First-principles data

- exchange reaction Rh(CH2CHCH2)(CO)2(g) + In(CH3)3(g) → Rh(CH3)(CO)2(g) + In(CH2CHCH2)(CH3)2(g): PBE0-D3(BJ)//ωB97X-D3(BJ) (remark: not checked against measurements) ΔH_rxn at 298 K 157.2 kJ mol⁻¹
- gas-phase reaction SiH2I2 + PH3 → PH2SiHI2 + H2: ωB97M-V//ωB97X-D3(BJ) ΔH_rxn at 298 K -11.5 kJ mol⁻¹, ΔG of reaction at 100 °C and 1 bar -1.7 kJ mol⁻¹, ΔG of reaction at 200 °C and 1 bar 0.6 kJ mol⁻¹, ΔG of reaction at 300 °C and 1 bar 2.5 kJ mol⁻¹, ΔG of reaction at 400 °C and 1 bar 4.3 kJ mol⁻¹
- exchange reaction Mo(CH3)2F4(g) + Al(CH3)3(g) → Mo(CH3)3F3(g) + Al(CH3)2F(g): r2SCAN-D4//ωB97X-D3(BJ) (remark: not checked against measurements) ΔH_rxn at 298 K -53.1 kJ mol⁻¹
- exchange reaction RuH2Cl2(g) + AlH3(g) → RuH3Cl(g) + AlH2Cl(g): PBE0-D3(BJ)//ωB97X-D3(BJ) (remark: not checked against measurements; a species has a lower, rearranged form; a species is a high-lying singlet, not what would really form) ΔH_rxn at 298 K -36.7 kJ mol⁻¹
- gas-phase reaction BCl2I + HI → BClI2 + HCl: r2SCAN-D4//ωB97X-D3(BJ) ΔH_rxn at 298 K 27.0 kJ mol⁻¹
- the gas-phase silylation V(N(CH3)2)4 + SiH4 → V(N(CH3)2)3(SiH3) + HN(CH3)2: PBE0-D3(BJ)//ωB97X-D3(BJ) (remark: not checked against measurements) ΔH_rxn at 298 K 71.4 kJ mol⁻¹
- gas-phase addition of GeH4 to RuO4 to form RuO2(GeH3O)(OH): r2SCAN-D4//ωB97X-D3(BJ) (remark: not checked against measurements) ΔH_rxn at 298 K -179.5 kJ mol⁻¹
- gas-phase ligand exchange ScCp2Cl + Al(CH3)3 → Sc(CH3)Cp2 + Al(CH3)2Cl: ωB97M-V//ωB97X-D3(BJ) (remark: not checked against measurements) ΔH_rxn at 298 K 61.0 kJ mol⁻¹, ΔG of reaction at 100 °C and 1 bar 59.0 kJ mol⁻¹, ΔG of reaction at 200 °C and 1 bar 58.3 kJ mol⁻¹, ΔG of reaction at 300 °C and 1 bar 57.5 kJ mol⁻¹, ΔG of reaction at 400 °C and 1 bar 56.7 kJ mol⁻¹
- gas-phase reaction SiCl(CH3)3 + PH3 → CH3Si(CH3)2PH2 + HCl: ωB97M-V//ωB97X-D3(BJ) ΔH_rxn at 298 K 95.5 kJ mol⁻¹, ΔG of reaction at 100 °C and 1 bar 93.6 kJ mol⁻¹, ΔG of reaction at 200 °C and 1 bar 92.9 kJ mol⁻¹, ΔG of reaction at 300 °C and 1 bar 92.1 kJ mol⁻¹, ΔG of reaction at 400 °C and 1 bar 91.1 kJ mol⁻¹
- gas-phase reaction MoO2(acac)2 + Si(NH2)3 → MoO(acac)2 + Si(O)(NH2)3, second reactant: a molecular model of a K centre, which is a threefold Si with an unpaired electron; surface modeled: silicon nitride; acac: acetylacetonate: PBE0-D3(BJ)//ωB97X-D3(BJ) (remark: not checked against measurements; the pair has a much lower bound form, so the molecule may stay on the site instead) ΔH_rxn at 298 K 25.5 kJ mol⁻¹
- gas-phase oxidative addition CuCp + HI → CuHCpI: r2SCAN-D4//ωB97X-D3(BJ) (remark: the same calculation in ωB97M-V missed its lab check on transition metals' reaction enthalpies; a species has a lower, rearranged form; a species is a high-lying triplet, not what would really form) ΔH_rxn at 298 K -38.9 kJ mol⁻¹
- exchange reaction IrH2F4(g) + BH3(g) → IrH3F3(g) + BH2F(g): r2SCAN-D4//ωB97X-D3(BJ) (remark: not checked against measurements; a species has a lower, rearranged form; strong spin-orbit coupling is left out; a species is a high-lying quartet, not what would really form) ΔH_rxn at 298 K -96.5 kJ mol⁻¹